Computed values

compound; symmetry; functional; formation energy [eV/atom]
Mn1 Ni1 Zn1; No. 63; r²SCAN; -0.18